Calculated properties

When the etch step Br2(g) → Br (held as an anion, near the surface but with no covalent bond to it) + Br (on a further Si and its neighbour Si), with the surface's Si-Si parted (the first reaction of Br2 near the Si-Si dimer bond of (*Si)2(*SiH)SiBr) on Si(100)-(2×1), with one H on each dimer atom (1.18 nm² cell) is calculated with r2SCAN+rVV10 (remark: this method missed its lab check on barriers; another bond may react more easily), the activation barrier (from the adsorbed state) is 0.34 eV, the transition-state energy (relative to the separated reactants) is -0.02 eV, the reverse barrier is 0.04 eV and the overall barrier (largest rise from any state to a later one) is 0.34 eV.

When the reaction In-O-H* + Ti(OMe)4 → In-O-Ti(OMe)3* + MeOH (next cycle's ligand exchange; following O-H* + InMe3 → O-InMe2* + CH4 and then O-InMe2* + H2O → O-InMe(OH)* + CH4 and then O-InMe(OH)* + H2O → O-In(OH)2* + CH4; the grafted In is bonded to one O and one OH of the surface) on α-cristobalite SiO2(101) with a single-silanol density of 4.9 nm⁻² (simulation cell of area 1.63 nm²) is calculated with HSE06-D3(BJ)//r2SCAN+rVV10 (remark: r2SCAN+rVV10 missed its lab check on barriers; the starting surface has a lower form), the activation barrier (from the adsorbed state) is 1.01 eV, the transition-state energy (relative to the separated reactants) is -0.99 eV, the reverse barrier (from the adsorbed products) is 0.55 eV and the overall barrier (largest rise from any state to a later one, desorption included) is 1.53 eV.

When the reaction O-H* + O-SiH3* → (O)2SiH2* + H2 (later ligand exchange; following O-H* + SiH3(NiPr2) → O-SiH3* + HNiPr2; the grafted Si is bonded to one O of the surface) on hydroxylated monoclinic HfO2(001), with 7.6 bridging OH per nm² (1.06 nm² cell) is calculated with RPBE//r2SCAN+rVV10 (remark: r2SCAN+rVV10 missed its lab check on barriers; may be largely strain), the activation barrier is 0.88 eV and the reverse barrier (from the adsorbed products) is 0.71 eV.

When the etch step Cl2(g) → Cl (on a further I) + Cl (on the site's own Ge), with none of the surface's bonds parted, and I-I formed (the first reaction of Cl2 near the Ge-Ge dimer bond of (*Ge)2(*GeI)GeI) on Ge(100) 2×1 with both atoms of every dimer bearing one I (cell area 1.28 nm²) is calculated with RPBE//r2SCAN+rVV10 (remark: r2SCAN+rVV10 missed its lab check on barriers; a lower path may exist; another bond may react more easily), the activation barrier (from the adsorbed state) is 1.62 eV, the transition-state energy (relative to the separated reactants) is 1.69 eV, the reverse barrier is 0.43 eV and the overall barrier (largest rise from any state to a later one) is 1.69 eV.